Relaxed structures from a DFT study of W in place of Ti at the head-to-tail 90° domain wall on (101) in tetragonal PbTiO3

They can include metastable forms and reference structures, such as a clean host or a free molecule. Learned potentials proposed many of the starting structures, and made any amorphous part.

The defect with the wall at one place (O156Pb52Ti51W, charge +2), relaxed in r2SCAN+rVV10:
260
Lattice="5.7218 7.7498 0 -5.7218 7.7498 0 3.587 -0.0001 37.0891" pbc="T T T"
O -4.18 5.813 0.42
O 1.543 5.813 0.422
O -4.179 9.688 0.421
O 1.542 9.689 0.421
O -1.31 1.939 0.482
O -1.31 5.813 0.481
O -1.31 9.688 0.482
O -1.31 13.563 0.482
O 0.136 3.876 1.849
O 0.136 7.751 1.849
O 5.857 7.75 1.849
O 0.136 11.626 1.849
Ti -0.044 1.938 2.119
Ti -0.044 5.813 2.119
Ti -0.044 9.688 2.119
Ti -0.045 13.563 2.119
Pb 2.726 3.876 2.251
Pb -2.996 7.75 2.252
Pb 2.726 7.75 2.251
Pb 2.726 11.625 2.252
O 1.487 1.938 3.293
O -1.373 5.813 3.303
O 1.487 5.813 3.293
O 4.348 5.813 3.303
O -1.373 9.688 3.303
O 1.487 9.688 3.293
O 4.349 9.688 3.303
O 1.487 13.563 3.292
O 2.805 3.875 4.71
O -2.916 7.75 4.71
O 2.805 7.751 4.71
O 2.806 11.626 4.71
Ti -3.164 5.813 4.979
Ti 2.558 5.813 4.98
Ti -3.164 9.688 4.98
Ti 2.558 9.688 4.98
Pb -0.418 3.876 5.088
Pb -0.418 7.75 5.088
Pb 5.304 7.751 5.088
Pb -0.418 11.625 5.088
O 1.249 1.938 6.16
O -1.605 5.813 6.153
O 1.249 5.813 6.16
O 4.117 5.813 6.153
O -1.605 9.688 6.153
O 1.249 9.688 6.16
O 4.117 9.688 6.153
O 1.249 13.563 6.159
O -0.295 3.876 7.578
O -0.295 7.75 7.578
O 5.427 7.75 7.578
O -0.295 11.625 7.578
Ti -0.554 1.938 7.832
Ti -0.554 5.813 7.832
Ti -0.554 9.688 7.832
Ti -0.554 13.563 7.832
Pb 2.186 3.876 7.94
Pb -3.536 7.75 7.94
Pb 2.186 7.75 7.94
Pb 2.186 11.625 7.94
O 1.018 1.938 9.01
O -1.858 5.813 9.021
O 1.018 5.813 9.011
O 3.863 5.813 9.02
O -1.858 9.688 9.02
O 1.018 9.688 9.01
O 3.863 9.688 9.02
O 1.018 13.563 9.01
O 2.331 3.875 10.436
O -3.39 7.75 10.436
O 2.331 7.75 10.436
O 2.331 11.625 10.436
Ti 2.082 1.938 10.679
Ti 2.081 5.813 10.679
Ti 2.082 9.688 10.679
Ti 2.082 13.563 10.679
Pb -0.909 3.876 10.776
Pb -0.909 7.75 10.776
Pb 4.813 7.751 10.775
Pb -0.909 11.625 10.775
O 0.777 1.938 11.879
O -2.069 5.813 11.861
O 0.777 5.813 11.88
O 3.654 5.813 11.858
O -2.068 9.687 11.859
O 0.777 9.688 11.879
O 3.653 9.688 11.859
O 0.776 13.563 11.879
O -0.736 3.875 13.27
O -0.736 7.75 13.27
O 4.985 7.75 13.268
O -0.737 11.625 13.268
Ti -0.926 5.813 13.521
Ti 4.793 5.813 13.517
Ti -0.927 9.687 13.52
Ti 4.795 9.688 13.52
Pb 1.807 3.874 13.584
Pb -3.915 7.749 13.581
Pb 1.807 7.752 13.584
Pb 1.807 11.626 13.582
O 0.59 1.936 14.677
O -2.277 5.813 14.737
O 0.589 5.813 14.679
O 3.442 5.813 14.732
O -2.278 9.688 14.735
O 0.589 9.689 14.677
O 3.444 9.687 14.735
O 0.588 13.563 14.677
O 1.975 3.874 16.101
O -3.744 7.75 16.099
O 1.975 7.751 16.101
O 1.978 11.626 16.099
Ti 2.173 1.935 16.319
Ti 2.17 5.813 16.318
Ti 2.173 9.691 16.319
Ti 2.177 13.563 16.32
Pb -0.584 3.878 16.422
Pb -0.584 7.748 16.422
Pb 5.138 7.747 16.408
Pb -0.584 11.628 16.408
O 0.617 1.939 17.515
O -2.246 5.813 17.55
O 0.617 5.813 17.52
O 3.476 5.813 17.538
O -2.243 9.689 17.545
O 0.617 9.687 17.515
O 3.478 9.686 17.545
O 0.619 13.563 17.513
O -0.723 3.874 18.944
O 4.995 7.748 18.927
O -0.723 7.751 18.944
O -0.727 11.628 18.927
Ti 5.266 5.813 19.145
Ti -0.472 9.698 19.143
Ti 5.25 9.677 19.143
Pb 2.523 3.863 19.228
Ti -0.463 5.813 19.162
Pb 2.523 7.762 19.228
Pb -3.2 7.738 19.266
Pb 2.522 11.638 19.266
O 0.815 1.943 20.369
O -2.033 5.813 20.383
O 0.825 5.813 20.376
O 3.686 5.813 20.358
O -2.037 9.689 20.366
O 0.816 9.682 20.368
O 3.684 9.686 20.366
O 0.827 13.563 20.364
O 2.332 3.88 21.777
O -3.35 7.744 21.799
O 2.332 7.746 21.777
O 2.372 11.631 21.798
Ti 2.632 1.941 22.015
Pb -0.111 3.784 21.979
Ti 2.642 5.813 21.962
Pb -0.111 7.842 21.979
Ti 2.632 9.685 22.015
Pb 5.625 7.718 22.096
Pb -0.097 11.657 22.096
Ti 2.663 13.563 22.052
O 1.03 1.949 23.189
O 0.997 5.813 23.216
O 3.907 5.813 23.189
O -1.801 9.693 23.221
O 1.03 9.676 23.189
O 3.921 9.683 23.22
O 1.059 13.563 23.206
O -1.747 5.813 23.26
O -0.279 3.921 24.604
O -0.279 7.705 24.603
O 5.467 7.752 24.623
O -0.255 11.624 24.623
W -0.101 5.813 24.781
Ti -0.038 9.715 24.846
Ti 5.685 9.661 24.846
Ti 5.711 5.813 24.888
Pb 2.994 3.861 24.991
Pb -2.891 7.835 25.017
Pb 2.995 7.765 24.991
Pb 2.831 11.54 25.017
O 1.281 1.931 26.019
O -1.56 5.813 25.995
O 1.216 5.814 25.981
O 4.138 5.813 26.043
O -1.592 9.677 26.023
O 1.281 9.695 26.018
O 4.13 9.699 26.023
O 1.304 13.563 26.056
O -2.867 7.749 27.446
O 2.855 11.627 27.446
O 2.862 3.881 27.462
O 2.862 7.746 27.462
Ti 3.104 1.948 27.758
Ti 3.132 5.813 27.781
Ti 3.104 9.679 27.758
Ti 3.06 13.563 27.773
Pb 0.344 3.853 27.931
Pb 0.344 7.774 27.931
Pb 6.065 7.764 27.913
Pb 0.343 11.612 27.913
O 1.553 1.937 28.914
O -1.31 5.813 28.893
O 1.554 5.813 28.903
O 4.443 5.813 28.939
O -1.291 9.687 28.908
O 1.554 9.689 28.914
O 4.431 9.689 28.908
O 1.56 13.563 28.931
O 0.269 3.875 30.338
O 0.269 7.752 30.338
O 5.996 7.752 30.352
O 0.274 11.625 30.352
Ti 0.515 5.813 30.637
Ti 6.225 5.813 30.658
Ti 0.511 9.693 30.653
Ti 6.233 9.684 30.653
Pb 3.479 3.872 30.79
Pb -2.24 7.747 30.783
Pb 3.479 7.755 30.79
Pb 3.481 11.63 30.783
O 1.837 1.942 31.804
O -1.041 5.813 31.79
O 1.835 5.814 31.794
O 4.682 5.814 31.807
O -1.039 9.686 31.8
O 1.837 9.685 31.804
O 4.683 9.69 31.8
O 1.834 13.563 31.807
O 3.386 3.876 33.227
O -2.337 7.751 33.224
O 3.386 7.751 33.227
O 3.385 11.626 33.224
Ti 3.614 1.937 33.522
Ti 3.616 5.813 33.526
Ti 3.614 9.689 33.522
Ti 3.614 13.563 33.517
Pb 0.87 3.876 33.647
Pb 0.87 7.75 33.647
Pb 6.594 7.75 33.649
Pb 0.872 11.626 33.649
O 2.066 1.938 34.674
O -0.781 5.813 34.681
O 2.065 5.813 34.673
O 4.941 5.813 34.69
O -0.781 9.687 34.686
O 2.066 9.689 34.674
O 4.941 9.69 34.686
O 2.067 13.563 34.674
O 0.745 3.876 36.086
O 0.745 7.75 36.086
O 6.467 7.751 36.088
O 0.745 11.625 36.088
Ti 0.916 5.813 36.386
Ti 6.637 5.813 36.386
Ti 0.915 9.688 36.386
Ti 6.637 9.688 36.386
Pb 3.887 3.874 36.481
Pb -1.836 7.75 36.48
Pb 3.887 7.752 36.481
Pb 3.886 11.626 36.48

The defect with the wall at one place (O156Pb52Ti51W, charge +2), relaxed in r2SCAN+rVV10:
260
Lattice="5.7218 7.7498 0 -5.7218 7.7498 0 2.1353 -0.0001 37.0891" pbc="T T T"
O 1.071 1.937 0.41
O 1.072 5.814 0.412
O 1.071 9.69 0.41
O 1.073 13.563 0.41
O -1.782 5.813 0.466
O 3.938 5.813 0.469
O -1.783 9.688 0.468
O 3.939 9.689 0.468
O -0.312 3.875 1.833
O -0.312 7.752 1.833
O 5.407 7.75 1.831
O -0.315 11.626 1.831
Ti -0.51 1.936 2.05
Ti -0.506 5.813 2.05
Pb -3.475 7.747 2.139
Ti -0.51 9.691 2.051
Pb 2.247 11.629 2.139
Ti -0.514 13.563 2.051
Pb 2.247 3.878 2.153
Pb 2.247 7.748 2.153
O 1.048 1.939 3.248
O 1.048 9.688 3.248
O 1.046 13.563 3.246
O -1.812 5.813 3.271
O 1.048 5.813 3.253
O 3.909 5.813 3.281
O -1.814 9.686 3.277
O 3.908 9.691 3.277
O 2.395 3.875 4.675
O -3.326 7.748 4.659
O 2.395 7.752 4.675
O 2.396 11.628 4.659
Ti -3.595 5.813 4.876
Ti 2.136 5.813 4.892
Ti -3.578 9.678 4.873
Ti 2.144 9.698 4.873
Pb -0.851 3.863 4.959
Pb 4.872 7.738 4.996
Pb -0.851 7.763 4.959
Pb -0.85 11.638 4.996
O 0.859 1.945 6.1
O -2.013 5.813 6.09
O 0.851 5.813 6.109
O 3.708 5.813 6.113
O -2.01 9.686 6.096
O 0.859 9.681 6.101
O 3.712 9.69 6.096
O 0.846 13.563 6.096
O -0.653 3.88 7.508
O -0.653 7.746 7.508
O 5.029 7.745 7.527
O -0.693 11.631 7.527
Ti -0.951 1.941 7.744
Pb 1.792 3.784 7.708
Ti -0.963 5.813 7.692
Pb 1.792 7.842 7.708
Ti -0.951 9.685 7.744
Ti 4.739 5.813 7.781
Pb -3.945 7.718 7.825
Pb 1.777 11.657 7.825
O 0.651 1.95 8.918
O -2.227 5.813 8.921
O 0.682 5.813 8.947
O 0.651 9.676 8.918
O 0.622 13.563 8.935
O 3.429 5.813 8.991
O -2.239 9.684 8.951
O 3.483 9.692 8.951
O 1.96 3.921 10.335
O 1.96 7.705 10.335
O -3.785 7.752 10.353
O 1.937 11.623 10.353
W 1.781 5.813 10.512
Ti 1.718 1.911 10.576
Ti 1.718 9.714 10.576
Ti 1.693 13.563 10.618
Pb -1.314 3.86 10.721
Pb -1.314 7.765 10.721
Pb 4.572 7.835 10.747
Pb -1.15 11.54 10.747
O 0.4 1.93 11.748
O 0.465 5.812 11.713
O 3.241 5.813 11.727
O 0.4 9.696 11.748
O -2.457 5.813 11.773
O -2.449 9.7 11.753
O 3.272 9.676 11.753
O 0.377 13.563 11.785
O -1.183 3.88 13.193
O -1.182 7.746 13.193
O 4.547 7.748 13.176
O -1.174 11.628 13.176
Ti -1.452 5.813 13.511
Ti 4.341 5.813 13.504
Ti -1.424 9.679 13.488
Ti 4.297 9.696 13.488
Pb -4.384 7.763 13.645
Pb 1.338 11.612 13.644
Pb 1.335 3.852 13.664
Pb 1.335 7.773 13.664
O 0.126 1.936 14.645
O 0.125 5.813 14.635
O 2.99 5.813 14.626
O -2.751 9.689 14.639
O 0.126 9.69 14.645
O 2.971 9.686 14.64
O -2.763 5.813 14.67
O 0.119 13.563 14.662
O 1.406 3.874 16.071
O -4.319 7.751 16.084
O 1.406 7.752 16.072
O 1.403 11.624 16.084
Ti 1.163 1.932 16.386
Ti 1.159 5.813 16.37
Ti 1.163 9.693 16.386
Ti 1.171 13.563 16.391
Pb -1.803 3.871 16.523
Pb 3.915 7.746 16.516
Pb -1.803 7.754 16.523
Pb -1.807 11.629 16.516
O -0.163 1.94 17.536
O -3.007 5.813 17.54
O -0.161 5.813 17.526
O 2.714 5.813 17.524
O -3.009 9.689 17.533
O -0.163 9.685 17.536
O 2.713 9.685 17.533
O -0.159 13.562 17.539
O -1.716 3.875 18.961
O 4.006 7.75 18.959
O -1.716 7.75 18.962
O -1.716 11.625 18.959
Ti -1.947 5.813 19.26
Ti 3.776 5.813 19.252
Ti -1.946 9.689 19.257
Ti 3.776 9.687 19.257
Pb 0.798 3.876 19.381
Pb 0.799 7.75 19.381
Pb 6.518 7.75 19.383
Pb 0.796 11.626 19.383
O 2.449 1.939 20.42
O -0.397 5.813 20.407
O 2.449 5.813 20.415
O 5.323 5.813 20.408
O -0.398 9.688 20.408
O 2.449 9.686 20.42
O 5.324 9.687 20.409
O 2.449 13.563 20.424
O 0.921 3.876 21.821
O 0.921 7.75 21.821
O 6.643 7.751 21.823
O 0.921 11.625 21.823
Ti 0.751 1.938 22.12
Ti 0.75 5.813 22.12
Ti 0.751 9.687 22.12
Ti 0.751 13.563 22.121
Pb 3.502 3.877 22.215
Pb 3.502 7.75 22.215
Pb -2.22 7.752 22.216
Pb 3.501 11.625 22.216
O 2.258 1.938 23.245
O 2.258 5.813 23.244
O 2.258 9.687 23.245
O 2.257 13.563 23.247
O -0.612 5.813 23.305
O 5.11 5.813 23.305
O -0.612 9.687 23.305
O 5.11 9.688 23.305
O 3.666 3.876 24.673
O -2.056 7.751 24.674
O 3.666 7.75 24.673
O 3.665 11.625 24.674
Ti -1.874 5.813 24.944
Ti 3.848 5.813 24.944
Ti -1.874 9.688 24.944
Ti 3.848 9.688 24.944
Pb 1.079 3.876 25.076
Pb 1.079 7.751 25.076
Pb 6.801 7.751 25.076
Pb 1.079 11.626 25.076
O 2.316 1.938 26.117
O -0.546 5.813 26.128
O 2.316 5.813 26.117
O 5.176 5.813 26.128
O -0.546 9.688 26.128
O 2.316 9.688 26.117
O 5.176 9.688 26.128
O 2.316 13.563 26.118
O 0.997 3.876 27.535
O 0.997 7.751 27.535
O 6.719 7.751 27.535
O 0.998 11.626 27.535
Ti 1.245 1.938 27.804
Ti 1.245 5.813 27.804
Ti 1.245 9.688 27.804
Ti 1.246 13.563 27.805
Pb 4.221 3.876 27.913
Pb -1.501 7.751 27.912
Pb 4.221 7.751 27.913
Pb 4.221 11.626 27.913
O 2.555 1.939 28.985
O -0.314 5.813 28.978
O 2.554 5.813 28.984
O 5.408 5.813 28.978
O -0.314 9.688 28.978
O 2.554 9.688 28.984
O 5.408 9.688 28.978
O 2.555 13.563 28.985
O 4.096 3.876 30.403
O -1.626 7.751 30.402
O 4.096 7.751 30.403
O 4.096 11.626 30.402
Ti -1.367 5.813 30.655
Ti 4.355 5.813 30.656
Ti -1.367 9.688 30.656
Ti 4.355 9.688 30.656
Pb 1.614 3.876 30.763
Pb 1.615 7.751 30.763
Pb 7.336 7.751 30.763
Pb 1.615 11.626 30.763
O 2.782 1.938 31.834
O -0.063 5.813 31.844
O 2.782 5.813 31.835
O 5.659 5.813 31.845
O -0.063 9.688 31.845
O 2.782 9.688 31.834
O 5.659 9.688 31.845
O 2.782 13.563 31.834
O 1.467 3.876 33.259
O 1.467 7.751 33.259
O 7.189 7.751 33.26
O 1.467 11.626 33.26
Ti 1.715 1.939 33.502
Ti 1.716 5.813 33.502
Ti 1.715 9.688 33.502
Ti 1.715 13.563 33.502
Pb 4.706 3.876 33.599
Pb -1.016 7.751 33.598
Pb 4.706 7.751 33.599
Pb 4.706 11.625 33.598
O 3.021 1.938 34.703
O 0.144 5.813 34.681
O 3.021 5.813 34.704
O 5.866 5.813 34.683
O 0.144 9.689 34.682
O 3.021 9.688 34.703
O 5.866 9.688 34.682
O 3.021 13.563 34.703
O 4.533 3.876 36.092
O -1.188 7.751 36.091
O 4.533 7.751 36.092
O 4.534 11.626 36.091
Ti -0.999 5.813 36.34
Ti 4.72 5.813 36.342
Ti -1.001 9.689 36.342
Ti 4.721 9.688 36.342
Pb 1.985 3.875 36.405
Pb 7.707 7.75 36.403
Pb 1.985 7.752 36.405
Pb 1.985 11.626 36.403

The defect with the wall at one place (O156Pb52Ti51W, charge +2), relaxed in r2SCAN+rVV10:
260
Lattice="5.7218 7.7498 0 -5.7218 7.7498 0 3.587 -0.0001 37.0891" pbc="T T T"
O -4.192 5.813 0.43
O 1.53 5.813 0.429
O -4.192 9.688 0.429
O 1.529 9.688 0.429
O -1.325 1.938 0.488
O -1.325 5.813 0.488
O -1.325 9.688 0.488
O -1.324 13.563 0.488
O 0.127 3.876 1.855
O 0.127 7.75 1.855
O 5.849 7.751 1.855
O 0.128 11.625 1.855
Ti -0.062 1.938 2.104
Ti -0.062 5.813 2.104
Ti -0.062 9.688 2.104
Ti -0.061 13.563 2.104
Pb 2.703 3.876 2.226
Pb -3.019 7.751 2.225
Pb 2.703 7.75 2.226
Pb 2.703 11.626 2.225
O 1.477 1.938 3.289
O -1.381 5.813 3.304
O 1.477 5.813 3.29
O 4.341 5.813 3.304
O -1.381 9.688 3.304
O 1.477 9.688 3.289
O 4.341 9.688 3.304
O 1.477 13.563 3.289
O 2.798 3.876 4.708
O -2.923 7.751 4.708
O 2.798 7.75 4.708
O 2.798 11.626 4.707
Ti -3.181 5.813 4.958
Ti 2.539 5.813 4.96
Ti -3.182 9.689 4.959
Ti 2.54 9.688 4.959
Pb -0.44 3.875 5.053
Pb -0.44 7.752 5.053
Pb 5.282 7.75 5.053
Pb -0.44 11.627 5.053
O -1.615 5.813 6.143
O 4.106 5.813 6.144
O -1.616 9.689 6.143
O 4.106 9.688 6.143
O 1.24 1.939 6.153
O 1.239 5.814 6.155
O 1.24 9.688 6.153
O 1.24 13.563 6.152
O -0.303 3.876 7.572
O -0.304 7.751 7.572
O 5.419 7.751 7.571
O -0.303 11.626 7.571
Ti -0.575 1.938 7.805
Ti -0.573 5.814 7.804
Ti -0.575 9.69 7.805
Ti -0.573 13.564 7.806
Pb 2.163 3.878 7.904
Pb 2.163 7.75 7.905
Pb -3.559 7.752 7.901
Pb 2.163 11.626 7.902
O 1.005 1.939 8.998
O -1.87 5.814 9.007
O 1.004 5.814 9.001
O 3.853 5.814 9.008
O -1.871 9.69 9.006
O 1.005 9.688 8.998
O 3.851 9.687 9.006
O 1.007 13.564 8.996
O 2.318 3.877 10.427
O -3.4 7.752 10.425
O 2.318 7.751 10.427
O 2.321 11.626 10.425
Ti 2.058 1.941 10.648
Ti 2.058 9.687 10.649
Ti 2.064 13.564 10.647
Pb -0.931 3.879 10.725
Ti 2.059 5.814 10.657
Pb -0.931 7.748 10.725
Pb 4.788 7.747 10.737
Pb -0.934 11.63 10.737
O -2.077 5.814 11.837
O 3.636 5.814 11.844
O -2.081 9.687 11.839
O 3.64 9.691 11.839
O 0.762 1.934 11.865
O 0.759 5.814 11.87
O 0.762 9.694 11.865
O 0.765 13.564 11.861
O -0.746 3.879 13.248
O -0.747 7.749 13.248
O 4.969 7.753 13.258
O -0.751 11.625 13.258
Ti -0.924 5.813 13.476
Ti 4.785 5.813 13.493
Pb -3.924 7.76 13.522
Ti -0.943 9.673 13.471
Ti 4.779 9.704 13.471
Pb 1.798 11.616 13.523
Pb 1.812 3.886 13.567
Pb 1.812 7.74 13.568
O 0.567 1.928 14.661
O -2.292 5.813 14.703
O 0.576 5.814 14.66
O 3.432 5.813 14.718
O -2.288 9.692 14.706
O 0.568 9.7 14.661
O 3.433 9.687 14.706
O 0.573 13.565 14.655
O 1.979 3.881 16.082
O -3.775 7.746 16.07
O 1.981 7.745 16.082
O 1.945 11.631 16.071
Ti 2.194 13.563 16.242
Ti 2.169 1.932 16.3
Ti 2.195 5.813 16.335
Pb 5.14 7.849 16.266
Ti 2.169 9.693 16.301
Pb -0.583 11.525 16.267
Pb -0.567 3.905 16.392
Pb -0.567 7.719 16.392
O 0.601 1.93 17.481
O -2.262 5.813 17.491
O 0.629 5.814 17.498
O -2.245 9.684 17.514
O 0.601 9.695 17.481
O 3.476 9.693 17.514
O 0.561 13.566 17.504
O 3.524 5.812 17.552
O -0.708 3.874 18.904
O 4.988 7.707 18.884
O -0.708 7.751 18.904
O -0.729 11.668 18.882
W 5.158 5.813 19.058
Ti -0.505 9.662 19.136
Ti 5.217 9.713 19.136
Ti -0.479 5.812 19.18
Pb 2.365 3.79 19.296
Pb -3.194 7.764 19.269
Pb 2.365 7.835 19.296
Pb 2.527 11.611 19.269
O 0.817 1.943 20.306
O -2.041 5.812 20.333
O 0.842 5.813 20.344
O 3.706 5.811 20.28
O -2.05 9.698 20.311
O 0.818 9.682 20.305
O 3.671 9.679 20.311
O 0.753 13.563 20.263
O 2.383 3.876 21.729
O -3.331 7.744 21.745
O 2.385 7.748 21.728
O 2.39 11.631 21.746
Ti 2.627 1.927 22.042
Ti 2.627 9.697 22.042
Ti 2.584 5.812 22.054
Ti 2.655 13.562 22.066
Pb -0.133 3.861 22.198
Pb -0.134 7.763 22.198
Pb 5.588 7.771 22.213
Pb -0.134 11.604 22.213
O 1.077 1.938 23.198
O -1.757 5.812 23.225
O 1.085 5.813 23.214
O 3.936 5.812 23.176
O -1.768 9.688 23.194
O 1.077 9.686 23.198
O 3.954 9.687 23.194
O 1.077 13.563 23.187
O -0.209 3.874 24.634
O -0.209 7.751 24.634
O 5.508 7.751 24.62
O -0.213 11.624 24.62
Ti 0.018 5.812 24.939
Ti 5.751 5.812 24.918
Ti 0.025 9.683 24.934
Ti 5.747 9.692 24.934
Pb 2.992 3.879 25.066
Pb 2.992 7.746 25.066
Pb -2.732 7.754 25.074
Pb 2.99 11.621 25.074
O 1.35 1.934 26.087
O -1.524 5.812 26.09
O 1.346 5.812 26.09
O 4.196 5.812 26.072
O -1.524 9.69 26.082
O 1.35 9.691 26.086
O 4.198 9.685 26.082
O 1.348 13.562 26.076
O 2.896 3.875 27.506
O -2.824 7.75 27.508
O 2.897 7.75 27.505
O 2.898 11.625 27.509
Ti 3.135 1.939 27.8
Ti 3.134 5.812 27.796
Ti 3.135 9.686 27.8
Ti 3.136 13.562 27.804
Pb 0.384 3.876 27.936
Pb 0.384 7.749 27.936
Pb 6.104 7.75 27.935
Pb 0.382 11.625 27.935
O 1.581 1.938 28.958
O -1.268 5.813 28.967
O 1.582 5.813 28.958
O 4.454 5.813 28.958
O -1.269 9.689 28.963
O 1.581 9.687 28.958
O 4.453 9.686 28.963
O 1.58 13.562 28.956
O 0.277 3.875 30.383
O 5.999 7.75 30.381
O 0.277 7.75 30.383
O 0.277 11.625 30.381
Ti 0.519 5.813 30.666
Ti 6.24 5.813 30.666
Ti 0.519 9.688 30.666
Ti 6.241 9.687 30.666
Pb 3.493 3.875 30.791
Pb 3.493 7.75 30.791
Pb -2.228 7.751 30.792
Pb 3.494 11.624 30.792
O 1.835 1.937 31.834
O -1.039 5.813 31.829
O 1.835 5.813 31.835
O 4.682 5.813 31.827
O -1.04 9.688 31.828
O 1.835 9.688 31.834
O 4.682 9.687 31.828
O 1.835 13.563 31.834
O 3.374 3.875 33.252
O -2.348 7.75 33.252
O 3.374 7.75 33.252
O 3.374 11.625 33.252
Ti 3.61 1.938 33.527
Ti 3.61 5.813 33.526
Ti 3.61 9.687 33.527
Ti 3.61 13.563 33.527
Pb 0.873 3.875 33.64
Pb 0.873 7.75 33.64
Pb 6.595 7.75 33.64
Pb 0.873 11.625 33.64
O 2.052 1.938 34.689
O -0.795 5.813 34.707
O 2.052 5.813 34.689
O 4.926 5.813 34.706
O -0.795 9.688 34.706
O 2.052 9.687 34.689
O 4.927 9.687 34.706
O 2.052 13.562 34.689
O 0.726 3.875 36.1
O 0.726 7.75 36.1
O 6.447 7.75 36.1
O 0.726 11.625 36.1
Ti 0.906 5.813 36.381
Ti 6.628 5.813 36.381
Ti 0.906 9.688 36.381
Ti 6.628 9.688 36.381
Pb 3.887 3.876 36.462
Pb -1.834 7.751 36.462
Pb 3.887 7.75 36.462
Pb 3.887 11.625 36.462
